amorphous multicomponent oxide with In, Ga and Zn cations in a mole ratio of 1:4:1, In atom (bonded to 6 O at 2.09 to 2.33 Å), no defects, quench #5 / DFT (r2SCAN) (remark: such values missed their lab check, which had only other elements; a learned potential made the glass; the sign means little, as η is near 1) / C_Q(¹¹⁵In): -162 MHz / electric field gradient asymmetry parameter: 0.91
amorphous In-Ga-Zn oxide (In:Ga:Zn = 3:1:1), In atom (bonded to 5 O at 2.00 to 2.23 Å), defect-free, quenched sample 6 / HSE06 on r2SCAN geometries (remark: such values missed their lab check, which had only other elements; a learned potential made the glass) / C_Q(¹¹⁵In): -294 MHz
amorphous multicomponent oxide with In, Ga and Zn cations in a mole ratio of 2:3:1, In atom (bonded to 4 O and 1 H; to 5 O without the defect; 1.90 Å from the defect) at interstitial H (charge -1; as H on metal; nearest metals Ga at 1.6 Å, In at 1.9 Å, Ga at 2.9 Å, In at 3.3 Å and Ga at 3.4 Å) / DFT (r2SCAN) (remark: such values missed their lab check, which had only other elements; a learned potential made the glass; usually not the lowest form at this charge; includes a lasting rearrangement of the glass) / C_Q(¹¹⁵In): 328 MHz / electric field gradient asymmetry parameter: 0.12
amorphous In-Ga-Zn oxide (In:Ga:Zn = 10:1:1), In atom (bonded to 5 O; to 7 O without the defect; 2.50 Å from the defect) at an O vacancy (charge +2; the missing O was bonded to 2 In and 2 Zn; nearest metals Zn at 2.2 Å, In at 2.3 Å, In at 2.5 Å, Zn at 2.5 Å and In at 3.4 Å) / HSE06 on r2SCAN geometries (remark: such values missed their lab check, which had only other elements; a learned potential made the glass) / C_Q(¹¹⁵In): 332 MHz
In-Zn-O in the amorphous phase (In:Zn at. ratio 5:1), In atom (bonded to 6 O; 2.83 Å from the defect) at interstitial H (charge -1; as a hydroxyl; nearest metals In at 2.6 Å, In at 2.8 Å, In at 2.8 Å, In at 2.8 Å and In at 2.8 Å) / DFT (r2SCAN) (remark: such values missed their lab check, which had only other elements; a learned potential made the glass; it may ionize in a larger cell; metals trap two of the electrons, and in HSE06 such forms are almost never as stable as charge +1; includes a lasting rearrangement of the glass) / C_Q(¹¹⁵In): -85 MHz / electric field gradient asymmetry parameter: 0.78
In-Ga-O in the amorphous phase (In:Ga at. ratio 2:1), In atom (bonded to 5 O; to 6 O without the defect; 3.92 Å from the defect) at an O vacancy holding two H (charge +2; as one H on metal and a hydroxyl; the missing O was bonded to 1 In and 2 Ga; nearest metals Ga at 1.8 Å, Ga at 2.0 Å, In at 2.6 Å, In at 3.3 Å and In at 3.3 Å) / HSE06 on r2SCAN geometries (remark: such values missed their lab check, which had only other elements; a learned potential made the glass; includes a lasting rearrangement of the glass; the sign means little, as η is near 1) / C_Q(¹¹⁵In): 100 MHz
In-Ga-O in the amorphous phase (In:Ga at. ratio 1:5), In atom (bonded to 5 O; 3.61 Å from the defect) at an O vacancy holding one H (charge -1; as H on metal; the missing O was bonded to 1 In and 2 Ga; nearest metals Ga at 1.7 Å, In at 1.8 Å, Ga at 2.2 Å, Ga at 3.2 Å and Ga at 3.3 Å) / DFT (r2SCAN) (remark: such values missed their lab check, which had only other elements; a learned potential made the glass; metals trap two of the electrons, and in HSE06 such forms are almost never as stable as charge +1) / C_Q(¹¹⁵In): 116 MHz / electric field gradient asymmetry parameter: 0.88
amorphous multicomponent oxide with In, Ga and Zn cations in a mole ratio of 2:1:1, In atom (bonded to 5 O; 2.79 Å from the defect) at an O vacancy with one H 2.3 Å away (charge -1; as H on metal; the missing O was bonded to 1 In and 2 Ga; the metals nearest to the vacant site are Ga at 1.7 Å, In at 1.7 Å, Ga at 2.2 Å, Zn at 3.2 Å and In at 3.2 Å) / DFT (r2SCAN) (remark: such values missed their lab check, which had only other elements; a learned potential made the glass; it may ionize in a larger cell; metals trap two of the electrons, and in HSE06 such forms are almost never as stable as charge +1) / C_Q(¹¹⁵In): 248 MHz / electric field gradient asymmetry parameter: 0.82
In-Zn-O in the amorphous phase (In:Zn at. ratio 1:1), In atom (bonded to 6 O; 3.55 Å from the defect) at interstitial H (charge -1; as a hydroxyl; nearest metals Zn at 2.5 Å, Zn at 2.6 Å, Zn at 2.7 Å, In at 2.9 Å and Zn at 3.2 Å) / LAK on r2SCAN geometries (remark: such values missed their lab check, which had only other elements; a learned potential made the glass; it may ionize in a larger cell; metals trap two of the electrons, and in HSE06 such forms are almost never as stable as charge +1) / C_Q(¹¹⁵In): -136 MHz
amorphous multicomponent oxide with In, Ga and Zn cations in a mole ratio of 1:3:2, In atom (bonded to 6 O; 2.93 Å from the defect) at interstitial H (charge -1; as a hydroxyl; nearest metals Zn at 2.7 Å, Ga at 2.7 Å, Ga at 2.9 Å, In at 2.9 Å and Ga at 3.2 Å) / HSE06 on r2SCAN geometries (remark: such values missed their lab check, which had only other elements; a learned potential made the glass; metals trap two of the electrons, and in HSE06 such forms are almost never as stable as charge +1) / C_Q(¹¹⁵In): 278 MHz
amorphous multicomponent oxide with In, Ga and Zn cations in a mole ratio of 2:1:3, In atom (bonded to 5 O at 2.07 to 2.24 Å), no defects, quench #4 / DFT (r2SCAN) (remark: such values missed their lab check, which had only other elements; a learned potential made the glass) / C_Q(¹¹⁵In): 241 MHz / electric field gradient asymmetry parameter: 0.61
In-Ga-O in the amorphous phase (In:Ga at. ratio 3:1), In atom (bonded to 5 O and 1 H; to 6 O without the defect; 2.26 Å from the defect) at an O vacancy holding one H (charge +1; as H on metal; the missing O was bonded to 4 In; nearest metals In at 1.9 Å, In at 2.3 Å, In at 2.6 Å, In at 2.8 Å and In at 3.3 Å) / LAK on r2SCAN geometries (remark: such values missed their lab check, which had only other elements; a learned potential made the glass; the sign means little, as η is near 1) / C_Q(¹¹⁵In): -268 MHz